Computed values

dissociation of an isolated GeH2FCl molecule into GeHFCl and H⁻ upon capture of a free electron; B2GP-PLYP-D3(BJ)//ωB97X-D3(BJ) (remark: not checked against measurements); thermodynamic energy threshold E_thr at 0 K: 2.91 eV
the gas-phase dissociative electron attachment e⁻ + InH2(PH3) → InH2⁻ + PH3; PBE0-D3(BJ)//ωB97X-D3(BJ) (remark: not checked against measurements); thermodynamic energy threshold E_thr at 0 K: -0.93 eV
gas-phase ion-pair formation e⁻ + TeH(SMe) → TeH⁻ + SMe⁺ + e⁻; PBE0-D3(BJ)//ωB97X-D3(BJ) (remark: not checked against measurements); thermodynamic energy threshold E_thr at 0 K: 9.21 eV
gas-phase dissociative electron attachment e⁻ + Ta(NtBu)(NEt2)2 → Ta(NtBu)(NEt2) + NEt2⁻; PBE0-D3(BJ)//ωB97X-D3(BJ) (remark: not checked against measurements); thermodynamic energy threshold E_thr at 0 K: 3.35 eV
the gas-phase dissociative ionization e⁻ + InI → In⁺ + I + 2 e⁻; r2SCAN-D4//ωB97X-D3(BJ) (remark: not checked against measurements); thermodynamic energy threshold E_thr at 0 K: 9.17 eV
ionizing electron–InF(OH)2 collision in the gas phase that yields the InF(OH) cation, a neutral OH fragment and 2 free electrons; CCSD(T)//ωB97X-D3(BJ) (remark: not checked against measurements); thermodynamic energy threshold E_thr at 0 K: 11.89 eV
gas-phase dissociative ionization e⁻ + Mg(NHMe)2 → Mg(NHMe) + NHMe⁺ (rearranged) + 2 e⁻; PBE0-D3(BJ)//ωB97X-D3(BJ) (remark: not checked against measurements); thermodynamic energy threshold E_thr at 0 K: 9.03 eV
F-loss channel forming NbF4(C2H4)⁻ in DEA to gaseous NbF5(C2H4); B2GP-PLYP-D3(BJ)//ωB97X-D3(BJ) (remark: not checked against measurements); thermodynamic energy threshold E_thr at 0 K: 2.65 eV
CF3⁻ + TeH fragmentation channel in DEA to gaseous TeH(CF3); B2GP-PLYP-D3(BJ)//ωB97X-D3(BJ) (remark: not checked against measurements); thermodynamic energy threshold E_thr at 0 K: 0.42 eV
the gas-phase dissociative electron attachment e⁻ + LaCl2(NCO) → LaCl2⁻ + NCO; B2GP-PLYP-D3(BJ)//ωB97X-D3(BJ) (remark: not checked against measurements); thermodynamic energy threshold E_thr at 0 K: 4.04 eV
reaction Rh(PF3)2(g) + e⁻ → Rh(PF3)(g) + PF3⁺(g) + 2e⁻; B2GP-PLYP-D3(BJ)//ωB97X-D3(BJ) (remark: not checked against measurements); thermodynamic energy threshold E_thr at 0 K: 12.87 eV
dissociation of an isolated SiHFBrI molecule into SiFBrI and H⁻ upon capture of a free electron; PBE0-D3(BJ)//ωB97X-D3(BJ) (remark: not checked against measurements); thermodynamic energy threshold E_thr at 0 K: 3.01 eV
gas-phase dissociative electron attachment e⁻ + TeH(SiMe3) → TeH + SiMe3⁻; B2GP-PLYP-D3(BJ)//ωB97X-D3(BJ) (remark: not checked against measurements); thermodynamic energy threshold E_thr at 0 K: 2.15 eV
gas-phase dissociative electron attachment e⁻ + Si(CH2Ph)F3 → Si(CH2Ph)F2⁻ + F; ωB97M-V//ωB97X-D3(BJ) (remark: not checked against measurements); thermodynamic energy threshold E_thr at 0 K: 4.99 eV
electron-impact fragmentation of SiHFClBr gas into the cation SiHFBr⁺ and the atomic anion Cl⁻; PBE0-D3(BJ)//ωB97X-D3(BJ) (remark: not checked against measurements); thermodynamic energy threshold E_thr at 0 K: 9.21 eV
reaction RuH(CO)3(g) + e⁻ → RuH(CO)2(g) + CO⁺(g) + 2e⁻; B2GP-PLYP-D3(BJ)//ωB97X-D3(BJ) (remark: not checked against measurements); thermodynamic energy threshold E_thr at 0 K: 15.73 eV
gas-phase DEA pathway of Ta(SiCl3)Cl4 with TaCl4⁻ as the ionic fragment and SiCl3 as the neutral fragment; ωB97M-V//ωB97X-D3(BJ) (remark: not checked against measurements; a ground state's spin is unsure); thermodynamic energy threshold E_thr at 0 K: 0.00 eV
F-loss channel forming CF2CFO⁻ in DEA to gaseous CF3COF, parent molecule: trifluoroacetyl fluoride; CCSD(T)//ωB97X-D3(BJ) (remark: not checked against measurements); thermodynamic energy threshold E_thr at 0 K: 2.91 eV
Pt(CO)2⁻ formation from gaseous Pt(CO)2(OH2) by electron-induced dipolar dissociation with loss of H2O⁺; r2SCAN-D4//ωB97X-D3(BJ) (remark: not checked against measurements); thermodynamic energy threshold E_thr at 0 K: 11.41 eV
the gas-phase ion-pair formation e⁻ + InCl2(dmp) → InCl2⁻ + dmp⁺ (rearranged) + e⁻, dmp: 3-dimethylaminopropyl; r2SCAN-D4//ωB97X-D3(BJ) (remark: not checked against measurements); thermodynamic energy threshold E_thr at 0 K: 5.18 eV
gas-phase dissociative ionization e⁻ + TiCpMe3 → TiMe3⁺ + Cp + 2 e⁻; r2SCAN-D4//ωB97X-D3(BJ) (remark: not checked against measurements); thermodynamic energy threshold E_thr at 0 K: 10.49 eV
gas-phase dissociative electron attachment e⁻ + HfF4(NMe3) → HfF3(NMe3) + F⁻; B2GP-PLYP-D3(BJ)//ωB97X-D3(BJ) (remark: not checked against measurements); thermodynamic energy threshold E_thr at 0 K: 3.71 eV
the gas-phase dissociative ionization e⁻ + MoCl4(OtBu) → MoCl3(OtBu) + Cl⁺ + 2 e⁻; ωB97M-V//ωB97X-D3(BJ) (remark: not checked against measurements); thermodynamic energy threshold E_thr at 0 K: 15.29 eV
gas-phase dissociative electron attachment e⁻ + InCpCl2 → InCpCl⁻ (rearranged) + Cl; r2SCAN-D4//ωB97X-D3(BJ) (remark: not checked against measurements); thermodynamic energy threshold E_thr at 0 K: 0.70 eV
the gas-phase dissociative ionization e⁻ + InO(OH) → In(OH)⁺ + O + 2 e⁻; r2SCAN-D4//ωB97X-D3(BJ) (remark: not checked against measurements); thermodynamic energy threshold E_thr at 0 K: 11.49 eV
the gas-phase dissociative electron attachment e⁻ + P(OEt)2 → P(OEt) + OEt⁻; CCSD(T)//ωB97X-D3(BJ) (remark: not checked against measurements); thermodynamic energy threshold E_thr at 0 K: 1.94 eV
ionizing electron–ZrF2(OH)2 collision in the gas phase that yields the ZrF2(OH) cation, a neutral OH fragment and 2 free electrons; ωB97M-V//ωB97X-D3(BJ) (remark: not checked against measurements); thermodynamic energy threshold E_thr at 0 K: 12.79 eV
gas-phase dissociative electron attachment e⁻ + ZrCl2(OtBu) → ZrCl(OtBu)⁻ + Cl; PBE0-D3(BJ)//ωB97X-D3(BJ) (remark: not checked against measurements); thermodynamic energy threshold E_thr at 0 K: 4.46 eV
gas-phase dissociative electron attachment e⁻ + MoO(OMe)2 → MoO(OMe)⁻ + OCH3; ωB97M-V//ωB97X-D3(BJ) (remark: not checked against measurements; a ground state's spin is unsure); thermodynamic energy threshold E_thr at 0 K: 2.83 eV
ionizing electron–MnH(CO)4 collision in the gas phase that yields the MnH(CO)3 cation, a neutral CO fragment and 2 free electrons; B2GP-PLYP-D3(BJ)//ωB97X-D3(BJ) (remark: not checked against measurements; a ground state's spin is unsure); thermodynamic energy threshold E_thr at 0 K: 9.56 eV
gas-phase dissociative electron attachment e⁻ + BH2(SiMe3) → BH(SiMe3) + H⁻; r2SCAN-D4//ωB97X-D3(BJ) (remark: not checked against measurements); thermodynamic energy threshold E_thr at 0 K: 3.40 eV
gas-phase ion-pair formation e⁻ + HfCpBr → HfBr⁺ + Cp⁻ + e⁻; ωB97M-V//ωB97X-D3(BJ) (remark: not checked against measurements; a ground state's spin is unsure; spin-contaminated); thermodynamic energy threshold E_thr at 0 K: 9.83 eV